DFT results

1. TiO2 anatase, epitaxial (101) film at -0.5% misfit strain, C2/m symmetry, axes referred to the undistorted anatase cell: r2SCAN+rVV10 (remark: this method missed its lab check; r2SCAN+rVV10 missed a lab check of how strain shifts anatase's soft mode) a-axis soft-mode frequency 233 1/cm, frequency of the b-polarised soft phonon 251 1/cm, frequency of the soft mode polarized along c 344 1/cm, proportion of the ionic dielectric response along a arising from the soft phonon 0.83, soft-mode fraction of the ionic dielectric constant along b 0.78, ratio of the soft-mode dielectric strength to the ionic permittivity along c 1
2. an adlayer of PF3 on Si-terminated CoSi2(111), 1.12 nm² cell: rev-vdW-DF2 work function of the adsorbate-covered surface at 3.6 per nm² 5.26 eV, mean Bader partial charge summed over each adsorbate, at 3.6 adsorbates per square nanometer -0.10 e, work function of the adsorbate-covered surface at 4.5 per nm² 5.23 eV, mean Bader partial charge summed over each adsorbate, at 4.5 adsorbates per square nanometer -0.09 e
3. a-InGaZnO4 obtained at a quenching rate of 3 K ps⁻¹, O atom (bonded to 1 In and 2 Zn; 2.58 Å from the defect) at an O vacancy (charge 0; the missing O was bonded to 1 In, 1 Ga and 2 Zn; nearest metals Ga at 1.7 Å, Zn at 1.7 Å, In at 2.6 Å, Zn at 2.8 Å and Ga at 3.7 Å): LAK on r2SCAN geometries (remark: such values missed their lab check; a learned potential made the glass) C_Q (e²qQ/h) of ¹⁷O 4.74 MHz
4. IrH* + * → Ir* + H* on Ir(111), with * a surface site: rev-vdW-DF2 (remark: this method puts whole depositions too far uphill) reaction energy with each species adsorbed separately 0.06 eV
5. gaseous AlMe(AsH3)⁻, doublet, anion of: (arsine)(methyl)aluminium: ωB97X-D3(BJ) (remark: more diffuse functions might bind the anion more; the ion is at best metastable) R_Al–C 2.072 angstrom, R_Al–As 2.616 angstrom, ∠As–Al–C 88 deg
6. Zn4Pd4La3 (space group Immm), relaxed using the r2SCAN functional, a the shortest axis and c the longest: r2SCAN+SOC average carrier speed at the Fermi level 4.82 ×10⁵ m/s
7. Ta-substituted Mo3Si(110) (Si-terminated, one Si → Ta, site depth 3.2 Å): r2SCAN+rVV10 on rescaled rev-vdW-DF2 geometries (remark: the same calculation in rev-vdW-DF2 missed its lab check on pure metals) substitution energy E_sub (Ta on the Si site, elemental solid reference states) 1.84 eV
8. B-doped wurtzite GaN with B on 16.7% of cation sites, film orientation (0001), -2% biaxial strain, Ga40B8N48 simulation cell, one quasi-random structure: r2SCAN (remark: not checked against measurements) kt2 (electromechanical coupling) 0.1 %
9. a-SiO2 surface at a coverage of 4.1 OH/nm², band of the antisymmetric Si-O stretch of OH bonded to Si (mixed with the bend of OH bonded to Si; motion of the slab's own bonds; one mode per cell) at the reacting site after the step O-H* + SiMe3Cl → O-SiMe3* + HCl, cell area 1.5 nm²: rev-vdW-DF2 (remark: one small patch, and a learned potential made the glass; the product may have lower forms) mean bond distance of the stretching bonds 1.618 angstrom
10. isolated neutral Ne–Hf atom pair, energies in the center-of-mass system, collision at zero impact parameter, lowest state found: scalar-relativistic MP2 (remark: not checked against measurements; lacks spin-orbit coupling, which matters here) apsis of the collision at 1 eV 2.106 angstrom, apsis of the collision at 3 eV 1.770 angstrom, apsis of the collision at 10 eV 1.466 angstrom, apsis of the collision at 30 eV 1.211 angstrom
11. HfZrO4 (space group P-1), interstitial Ta, an ordered alloy: HSE06 (remark: a lower state may be missing; a further charge may be stable; this method missed its lab check) highest stable charge state 5 e, lowest stable charge state q 0.00 e
12. free-standing h-BN monolayer with one B vacancy, the 3 atoms bordering it swapped for O, plus one Ga adatom, at the site where it adsorbs: r2SCAN+rVV10 electrons lost by Ga according to Bader charge analysis 0.08 e, atomic moment of gallium by Hirshfeld analysis 0.74 Bohr magnetons, net magnetic moment (spin) 1 Bohr magnetons, closest Ga–O distance 2.63 angstrom
13. WO(OH)Cl2(ads) → WOCl2(ads) + OH(ads) on W(110): RPBE//rev-vdW-DF2 (remark: this method puts whole depositions too far uphill) reaction energy with each species adsorbed separately -0.01 eV
14. bare (100) face of TiN, reaction [CHO2]* + Ru(tmm)(CO)3 → [CHO2]Ru(tmm)(CO)2* + CO (Ru(tmm)(CO)3 = tricarbonyl(trimethylenemethane)ruthenium) at a full inhibitor layer of HCOOH (bound by HCOOH → CHO2* + ½ H2; 5.6 per nm²), less one molecule per cell,, 1.78 nm² surface unit cell, gas-phase pressure of 10 Pa: transition-state theory on optB88-vdW//r2SCAN+rVV10 (remark: not checked against measurements; with estimated vibrations) log10 of the net rate per site in s⁻¹ at 150 °C, for this reaction in the absence of competing ones -12.1, log10 of the net rate per site in s⁻¹ at 250 °C, for this reaction in the absence of competing ones -10.1, log10 of the net rate per site in s⁻¹ at 350 °C, for this reaction in the absence of competing ones -8.8
15. the aqueous oxidation of the Ge-S bond of GeH2(OH)-SGeH3 (a cluster model of GeS2) by H2O2, 3 further explicit waters, etchant at 1 mol/L, multistep oxidation: ωB97M-V/SMD//B3LYP-D4 (remark: this method missed its lab check; the change with temperature is unreliable; leaves out a competing branch in which the oxidant splits; B3LYP-D4 and ωB97M-V disagree, so the saddle may be misplaced; probably too high, as this functional overestimates saddles with a long O-O bond) free energy of activation ΔG_act (80 °C, max. rise from reactants or any prior minimum) 175.7 kJ/mol, log10 of the Eyring rate constant per bond (s⁻¹) at 80 °C and 1 M etchant -13.1
16. wurtzite zinc(II) oxide, substitutional N on the O site complexed with a vacancy on the Zn sublattice (N_O–V_Zn), charge 0, spin 1/2, about C1 symmetry, nucleus: O with 1 N at 1.37 Å and 2 Zn at 2.06 to 2.07 Å, part of the defect, 1.37 Å from the atom with the most spin: r2SCAN on HSE06 geometries (remark: this charge is never the stable one; in a test radical the isotropic part was over 25% off the all-electron value) ¹⁷O hyperfine coupling (Axx + Ayy + Azz)/3 -46.8 MHz, anisotropic ¹⁷O hyperfine coupling constant b (A∥ = a + 2b) -39.3 MHz